Simulation summary

[PBEsol on HSE06 geometries] ZnO, (Cu_Zn + Al_Zn) complex, charge +1, spin 1/2, about Cs symmetry, nucleus: Zn with 4 O at 1.97 to 1.99 Å, 3.18 Å from the atom with the most spin, mean of 2 alike (remark: the isotropic part lacks core polarization): isotropic hyperfine coupling constant of ⁶⁷Zn = -2.15 MHz, Zn-67 anisotropic HFCC A_dip (A∥ = A_iso + 2A_dip) = -0.49 MHz